Calculated properties

1. tetragonal germanium oxide, Os atom occupying a Ge lattice site, charge 0, spin 1, about D2h symmetry, nucleus: O with 3 Ge at 1.86 to 1.93 Å, 3.47 Å from the atom with the most spin, mean of 4 alike: hybrid DFT (HSE06) principal ¹⁷O hyperfine value (smallest in size) -0.91 MHz, principal ¹⁷O hyperfine value (middle in size) -1.27 MHz, principal ¹⁷O hyperfine value (largest in size) -1.99 MHz, core-polarization part of the isotropic ¹⁷O hyperfine coupling 0.04 MHz
2. sapphire (aluminium oxide), Bi atom occupying an Al lattice site, charge +1, spin 1/2, about C3 symmetry, nucleus: O with 3 Al at 1.84 to 1.98 Å and 1 Bi at 2.08 Å, 2.08 Å from the atom with the most spin, mean of 3 alike: hybrid DFT (HSE06) principal ¹⁷O hyperfine value (smallest in size) -40.1 MHz, principal ¹⁷O hyperfine value (middle in size) -40.2 MHz, principal ¹⁷O hyperfine value (largest in size) -136 MHz, core-polarization part of the isotropic ¹⁷O hyperfine coupling 26.2 MHz
3. zircon-type hafnium(IV) silicate, P atom occupying a Si lattice site paired with an Y atom occupying a Hf lattice site, charge -1, spin 1/2, about C1 symmetry, nucleus: O with 1 P at 1.58 Å, 1 Hf at 2.24 Å and 1 Y at 2.32 Å, 1.58 Å from the atom with the most spin: hybrid DFT (HSE06) (remark: this charge is never the stable one) principal ¹⁷O hyperfine value (smallest in size) -4.81 MHz, principal ¹⁷O hyperfine value (middle in size) -5.08 MHz, principal ¹⁷O hyperfine value (largest in size) -14.8 MHz, core-polarization part of the isotropic ¹⁷O hyperfine coupling 1.98 MHz
4. baddeleyite-type hafnium dioxide, Pd atom occupying a Hf lattice site, charge -3, spin 1/2, about C1 symmetry, nucleus: O with 2 Hf at 1.94 to 2.05 Å and 1 Pd at 2.09 Å, 2.09 Å from the atom with the most spin: hybrid DFT (HSE06) principal ¹⁷O hyperfine value (smallest in size) -39.2 MHz, principal ¹⁷O hyperfine value (middle in size) -39.5 MHz, principal ¹⁷O hyperfine value (largest in size) -59.3 MHz, core-polarization part of the isotropic ¹⁷O hyperfine coupling 4.46 MHz